DFT results

Experiment gives In2Te (phase not stated) a density of 6.47 g/cm³. We ran DFT-r2SCAN on trigonal In2Te (space group P-3m1, trigonal) and found that its calculated density is 6.35 g/cm^3, its cohesive energy of the solid is 2.64 eV/atom and its density of states at the Fermi energy is 0.29 per eV per atom.

When rhombohedral Gd3InO6 (space group R-3, rhombohedral) is calculated with DFT-r2SCAN, the calculated density is 7.53 g/cm^3, the formation energy ΔEcp relative to the most competing phases is 8 meV per atom and the cohesive energy of the solid is 6.40 eV/atom.

We ran DFT-r2SCAN on tetragonal TaNi5Cu2 (space group I4/mmm, tetragonal) and found that its calculated density is 10.89 g/cm^3, its formation energy ΔEcp relative to the most competing phases is 22 meV per atom, its cohesive energy of the solid is 5.02 eV/atom and its density of states at the Fermi energy is 0.49 per eV per atom.

In experiments on YScO3 (Pnma), the density is 4.931 g/cm³ (perovskite, from unit-cell volume). When orthorhombic YScO3 (yttrium scandate) (space group Pnma, orthorhombic) is calculated with DFT-r2SCAN, the calculated density is 4.93 g/cm^3, the formation energy ΔEcp relative to the most competing phases is 15 meV per atom and the cohesive energy of the solid is 7.17 eV/atom.

When tetragonal Sc3MgIn4 (space group I4/mmm, tetragonal) is calculated with DFT-PBEsol, the calculated density is 5.97 g/cm^3, the formation energy ΔEcp relative to the most competing phases is 24 meV per atom and the density of states at the Fermi energy is 0.54 per eV per atom.

When cubic Ca6TiO8 (space group Fm-3m, cubic) is calculated with r2SCAN+rVV10, the calculated density is 3.34 g/cm^3, the formation energy ΔEcp relative to the most competing phases is 22 meV per atom and the cohesive energy of the solid is 6.07 eV/atom.

When rhombohedral Au6Zn8Sn (space group R-3, rhombohedral) is calculated with DFT-r2SCAN, the calculated density is 11.30 g/cm^3, the formation energy ΔEcp relative to the most competing phases is 28 meV per atom, the cohesive energy of the solid is 2.55 eV/atom and the density of states at the Fermi energy is 0.24 per eV per atom.

When orthorhombic Cs4As3 (space group Cmcm, orthorhombic) is calculated with r2SCAN+rVV10, the calculated density is 4.49 g/cm^3, the formation energy ΔEcp relative to the most competing phases is 9 meV per atom and the cohesive energy of the solid is 2.36 eV/atom.

When tetragonal V3P (space group P42/n, tetragonal) is calculated with DFT-r2SCAN, the calculated density is 5.99 g/cm^3, the formation energy ΔEcp relative to the most competing phases is -82 meV per atom, the cohesive energy of the solid is 5.09 eV/atom and the density of states at the Fermi energy is 0.64 per eV per atom.

When orthorhombic CaV4O6 (space group Cmcm, orthorhombic) is calculated with DFT-r2SCAN, the calculated density is 4.97 g/cm^3, the formation energy ΔEcp relative to the most competing phases is 4 meV per atom and the cohesive energy of the solid is 6.08 eV/atom.

When rhombohedral YCr(BO3)2 (space group R-3, rhombohedral) is calculated with r2SCAN+U, the calculated density is 4.21 g/cm^3 and the formation energy ΔEcp relative to the most competing phases is 14 meV per atom.

When Bi4TeSe2 (space group R-3m) is calculated with r2SCAN+D4, the calculated density is 8.26 g/cm^3, the formation energy ΔEcp relative to the most competing phases is 26 meV per atom and the density of states at the Fermi energy is 0.02 per eV per atom.

In the lab, CdIn2S4 (Fd-3m) shows a density of 5 g/cm³. When CdIn2S4 (space group Fd-3m) is calculated with r2SCAN+rVV10, the calculated density is 4.86 g/cm^3, the formation energy ΔEcp relative to the most competing phases is -43 meV per atom and the cohesive energy of the solid is 3.52 eV/atom.

When In2Ge2O7 (space group Fd-3m) is calculated with DFT-r2SCAN, the calculated density is 7.00 g/cm^3, the formation energy ΔEcp relative to the most competing phases is -8 meV per atom and the cohesive energy of the solid is 4.79 eV/atom.

As measured, TiO2 (I41/amd) has a density of 3.9 g/cm³ (anatase, theoretical density) and a cohesive energy of 6.5625 eV per atom (anatase, 0 K). We ran DFT-r2SCAN on anatase titanium dioxide (space group I41/amd, tetragonal) and found that its calculated density is 3.88 g/cm^3, its formation energy ΔEcp relative to the most competing phases is -151 meV per atom and its cohesive energy of the solid is 6.78 eV/atom.

We ran DFT-r2SCAN on Zn2SnS4 (space group I-42m) and found that its calculated density is 3.97 g/cm^3 and its formation energy ΔEcp relative to the most competing phases is 42 meV per atom.

We ran DFT-r2SCAN on tetragonal ScMg2Rh3 (space group P4/mmm, tetragonal) and found that its calculated density is 7.26 g/cm^3, its formation energy ΔEcp relative to the most competing phases is 16 meV per atom, its cohesive energy of the solid is 4.68 eV/atom and its density of states at the Fermi energy is 0.39 per eV per atom.

When monoclinic Na3Cu2GaO6 (space group C2/m, monoclinic) is calculated with DFT-r2SCAN, the calculated density is 4.63 g/cm^3, the formation energy ΔEcp relative to the most competing phases is 55 meV per atom and the cohesive energy of the solid is 3.98 eV/atom.

When orthorhombic SmAsTe (space group Pnma, orthorhombic) is calculated with r2SCAN+rVV10, the calculated density is 7.48 g/cm^3 and the formation energy ΔEcp relative to the most competing phases is -80 meV per atom.

In experiments on NbN (fcc, Fm-3m), the density is 8.47 g/cm³. When WC-type NbN (space group P-6m2) is calculated with DFT-r2SCAN, the calculated density is 8.18 g/cm^3, the formation energy ΔEcp relative to the most competing phases is 5 meV per atom and the density of states at the Fermi energy is 0.084 per eV per atom.

When orthorhombic Ti4CN (space group Imma, orthorhombic) is calculated with r2SCAN+rVV10, the calculated density is 4.72 g/cm^3, the formation energy ΔEcp relative to the most competing phases is 38 meV per atom, the cohesive energy of the solid is 6.47 eV/atom and the density of states at the Fermi energy is 0.49 per eV per atom.

When hexagonal CaYCuAs2 (space group P63mc, hexagonal) is calculated with DFT-r2SCAN, the calculated density is 5.19 g/cm^3, the formation energy ΔEcp relative to the most competing phases is 25 meV per atom, the cohesive energy of the solid is 4.44 eV/atom and the density of states at the Fermi energy is 0.02 per eV per atom.

When CuBe2GaSe4 (space group I-42m) is calculated with r2SCAN+rVV10, the calculated density is 5.05 g/cm^3, the formation energy ΔEcp relative to the most competing phases is 25 meV per atom and the cohesive energy of the solid is 3.94 eV/atom.

When cubic Ga3AlSb4 (space group P-43m, cubic) is calculated with r2SCAN+rVV10, the calculated density is 5.24 g/cm^3, the formation energy ΔEcp relative to the most competing phases is 2 meV per atom and the cohesive energy of the solid is 3.21 eV/atom.

When cubic CuPt2Se4 (space group Fd-3m, cubic) is calculated with r2SCAN+rVV10, the calculated density is 9.01 g/cm^3, the formation energy ΔEcp relative to the most competing phases is 45 meV per atom, the cohesive energy of the solid is 4.22 eV/atom and the density of states at the Fermi energy is 0.56 per eV per atom.

We ran DFT-r2SCAN on Ta4Al5 (space group I4/mmm) and found that its calculated density is 9.71 g/cm^3, its formation energy ΔEcp relative to the most competing phases is 56 meV per atom, its cohesive energy of the solid is 5.81 eV/atom and its density of states at the Fermi energy is 0.34 per eV per atom.

Measurements on Na2Ti3O7 (P21/m) find a density of 3.507 g/cm³. We ran DFT-r2SCAN on Na2Ti3O7 (space group P21/m) and found that its calculated density is 3.46 g/cm^3, its formation energy ΔEcp relative to the most competing phases is 8 meV per atom and its cohesive energy of the solid is 6.03 eV/atom.

We ran r2SCAN+rVV10 on monoclinic Sc3Te2S2 (space group C2/m, monoclinic) and found that its calculated density is 4.58 g/cm^3, its formation energy ΔEcp relative to the most competing phases is 49 meV per atom, its cohesive energy of the solid is 5.19 eV/atom and its density of states at the Fermi energy is 0.29 per eV per atom.

We ran DFT-r2SCAN on Tl2Te3O7 (space group P-1) and found that its calculated density is 6.77 g/cm^3, its formation energy ΔEcp relative to the most competing phases is -1 meV per atom and its cohesive energy of the solid is 3.61 eV/atom.

We ran r2SCAN+rVV10 on GdTiO3 (space group Pnma) and found that its calculated density is 7.22 g/cm^3, its formation energy ΔEcp relative to the most competing phases is -13 meV per atom and its cohesive energy of the solid is 7.11 eV/atom.

When monoclinic LaMg3Ga2 (space group C2/m, monoclinic) is calculated with DFT-r2SCAN, the calculated density is 4.24 g/cm^3, the formation energy ΔEcp relative to the most competing phases is 25 meV per atom, the cohesive energy of the solid is 2.87 eV/atom and the density of states at the Fermi energy is 0.33 per eV per atom.

When monoclinic Ac3SnSe2 (space group C2/c, monoclinic) is calculated with r2SCAN+rVV10, the calculated density is 7.73 g/cm^3, the formation energy ΔEcp relative to the most competing phases is -8 meV per atom, the cohesive energy of the solid is 5.18 eV/atom and the density of states at the Fermi energy is 0.32 per eV per atom.